| compound | space group | case | theory | remark | result |
|---|---|---|---|---|---|
| alpha-Al2O3 | - | Ge-vacancy pair (Ge_Al–V_O), net magnetization 0 μB (q = -1), 1 μB (q = -2) | HSE06 | one vibration describes it poorly; such values missed their lab check | Huang–Rhys factor for lattice relaxation after the charge-state change -2 → -1, evaluated in charge state -1 52; ħΩ (charge -1, -1/-2 configuration coordinate) 25 meV; Huang–Rhys factor for lattice relaxation after the charge-state change -1 → -2, evaluated in charge state -2 70; ħΩ (charge -2, -1/-2 configuration coordinate) 26 meV |
| HfZrO4 (hafnium zirconium oxide) | Pc | N in an interstitial position, overall spin moment 0 μB when the defect charge is +3, 1 μB when it is +2, metastable arrangement when it is +2 | DD-r²SCAN | one vibration describes it poorly; such values missed their lab check | Huang–Rhys factor for lattice relaxation after the charge-state change +2 → +3, evaluated in charge state +3 35; ħΩ (charge +3, +3/+2 configuration coordinate) 54 meV; Huang–Rhys factor for lattice relaxation after the charge-state change +3 → +2, evaluated in charge state +2 100; ħΩ (charge +2, +3/+2 configuration coordinate) 39 meV |
| 4H-SiC | - | Si-F pair (Si_C–F_i), at the h site of C, total magnetic moment 0 μ_B for q = +1 and 1 μ_B for q = 0, metastable configuration for q = +1 | r2SCAN | one charge is never the lowest (negative U); one vibration describes it poorly; such values missed their lab check | Huang–Rhys factor for lattice relaxation after the charge-state change 0 → +1, evaluated in charge state +1 42; ħΩ (charge +1, +1/0 configuration coordinate) 28 meV; ħΩ (charge 0, +1/0 configuration coordinate) 42 meV |
| wurtzite ZnO | - | Te on the O site, net magnetization 0 μB (q = +2), 1 μB (q = +1) | HISS | a lower electronic state was found; one vibration describes it poorly; such values missed their lab check | Huang–Rhys factor for lattice relaxation after the charge-state change +1 → +2, evaluated in charge state +2 40; ħΩ (charge +2, +2/+1 configuration coordinate) 38 meV; Huang–Rhys factor for lattice relaxation after the charge-state change +2 → +1, evaluated in charge state +1 67; ħΩ (charge +1, +2/+1 configuration coordinate) 30 meV |
| C-type Y2O3 | - | N on the O site, net magnetization 0 μB (q = +1), 1 μB (q = 0) | DD-r²SCAN | one charge is never the lowest (negative U); the spin is unsure; a lower electronic state was found; one vibration describes it poorly; such values missed their lab check | Huang–Rhys factor for lattice relaxation after the charge-state change 0 → +1, evaluated in charge state +1 29; ħΩ (charge +1, +1/0 configuration coordinate) 73 meV; Huang–Rhys factor for lattice relaxation after the charge-state change +1 → 0, evaluated in charge state 0 110; ħΩ (charge 0, +1/0 configuration coordinate) 40 meV |
| bixbyite In2O3 | Ia-3 | N in an interstitial position, net magnetization 1 μB (q = +2), 2 μB (q = +1) | HSE06 | one vibration describes it poorly; from an extrapolated curve; such values missed their lab check | Huang–Rhys factor for lattice relaxation after the charge-state change +1 → +2, evaluated in charge state +2 37; Huang–Rhys factor for lattice relaxation after the charge-state change +2 → +1, evaluated in charge state +1 55 |